Calculated properties

According to PBE, Pu2C3-type Y₂C₃ has a density of 5.07 g/cm³, an energy above competing phases of 43 meV/atom, a cohesive energy of 6.67 eV/atom and a states at Fermi level of 0.27 per eV per atom. As measured, it has a density of 5.09 g/cm³ (Pu2C3 type, X-ray density; prepared at 70 kbar, 1300 C, X-ray diffraction).
According to r2SCAN, Na4CoO4 in P21/c has a density of 2.92 g/cm³, an energy above competing phases of 31 meV/atom and a cohesive energy of 3.75 eV/atom. Experimentally, Na4CoO4 (triclinic, P-1) has a density of 2.87 g/cm³ (directly measured, not X-ray density).
According to r2SCAN, LuScIrZn in No. 129 has a density of 10.81 g/cm³, a cohesive energy of 4.99 eV/atom and a states at Fermi level of 0.512 per eV per atom.
At the r2SCAN level, Ba4Mo13O14N7 in P4/mmm shows a density of 7.46 g/cm³, an energy above competing phases of 32 meV/atom, a cohesive energy of 5.81 eV/atom and a states at Fermi level of 0.37 per eV per atom.
According to r2SCAN, Cs₅Pt₄Tl in No. 107 has a density of 4.92 g/cm³, a cohesive energy of 2.69 eV/atom and a states at Fermi level of 0.191 per eV per atom.
According to r2SCAN, Ba₂Cu₃O₅ in No. 44 has a density of 5.62 g/cm³, an energy above competing phases of 54 meV/atom and a cohesive energy of 4.57 eV/atom.
At the r²SCAN+rVV10 level, TcCo₃P₂ in No. 31 shows a density of 8.31 g/cm³, a cohesive energy of 5.27 eV/atom and a states at Fermi level of 0.284 per eV per atom.
According to r2SCAN, Ca₈H in No. 225 has a density of 1.60 g/cm³, an energy above competing phases of 47 meV/atom, a cohesive energy of 2.18 eV/atom and a states at Fermi level of 0.80 per eV per atom.
At the PBE level, Rb4ZnSb2 in R-3m shows a density of 3.15 g/cm³, an energy above competing phases of -53 meV/atom and a cohesive energy of 1.80 eV/atom.
According to r2SCAN, CsMnVO₄ in No. 216 has a density of 3.33 g/cm³, an energy above competing phases of 25 meV/atom and a cohesive energy of 5.25 eV/atom.
At the r²SCAN+rVV10 level, Eu₂Pd₆P₃ in No. 189 shows a density of 8.97 g/cm³, an energy above competing phases of 19 meV/atom, a cohesive energy of 4.72 eV/atom and a states at Fermi level of 0.63 per eV per atom.
According to r2SCAN, GaSbO₄ in No. 65 has a density of 6.56 g/cm³, an energy above competing phases of -99 meV/atom and a cohesive energy of 4.59 eV/atom. Experimentally, GaSbO4 (tetragonal, P42/mnm) has a density of 6.57 g/cm³ (powder, from lattice parameters, X-ray density).
According to r2SCAN, Li₈SnB in No. 166 has a density of 1.99 g/cm³, an energy above competing phases of 255 meV/atom, a cohesive energy of 2.21 eV/atom and a states at Fermi level of 0.23 per eV per atom.
According to PBE, Cs₄EuSi₂Se₆ in No. 5 has a density of 4.26 g/cm³, an energy above competing phases of 52 meV/atom and a cohesive energy of 3.40 eV/atom.
At the r²SCAN+rVV10 level, Tl₂PbCdSe₄ in No. 156 shows a density of 7.14 g/cm³, an energy above competing phases of 105 meV/atom, a cohesive energy of 2.92 eV/atom and a states at Fermi level of 0.04 per eV per atom.
According to r2SCAN, Rb2TiF6 in P-3m1 has a density of 3.84 g/cm³ and a cohesive energy of 4.81 eV/atom. Experiment gives it a density of 3.6 g/cm³.